1. hydroxylated (-111) face of monoclinic-phase HfO₂ bearing 2.3 terminal and 2.3 bridging OH groups per square nanometer, surface Hf atom (bonded to 6 O, and to O of the adsorbate; 1.8 Å below the adsorbate-free surface's top heavy atom; one of 2 alike) beside reacted hexafluoroacetylacetone (enol) (split into C5HF6O2 (on Hf) and H (on O)), coverage 0.76 per nm²: HSE06 ΔSCF on r2SCAN+rVV10 geometries (remark: its lab check passed, but had no case like this; other products may be lower; less sure for a transition metal in a compound) XPS chemical shift of Hf 4f7/2 from the substrate component 0.16 eV